First-principles data

With GGA-PBEsol, we obtain for Sc8Pt4Cu2ZnCd in P2/m (-2.4% biaxial strain in the (001) plane, other dimensions held) a density of states within about 0.4 eV of the Fermi level of 0.645 states/eV per atom, an energy relative to the unstrained cell of 18.36 meV/atom and a mean in-plane stress, positive in tension of -7.447 GPa. With r²SCAN, we obtain for Ba3ZnO4 in Amm2 a formation energy of -2.33 eV/atom.